SiH2(NEt2)2 adsorbed on hydroxylated β-Ga2O3(010), with 5.8 terminal OH and 5.8 bridging OH per nm², coverage 0.49 × 10¹⁴ cm⁻², molecular state
functional: r²SCAN+rVV10
remark: at best metastable, as a reacted form is lower in r2SCAN+rVV10
d_min(H_ads-Ga_surf): 2.22 angstrom
closest H···N hydrogen-bonding contact, surface O-H as donor: 2.05 angstrom
largest Δd(Si-H) on adsorption: 0.027 angstrom
largest Δd(C-N) on adsorption: 0.017 angstrom
largest Δd(Si-N) on adsorption: -0.014 angstrom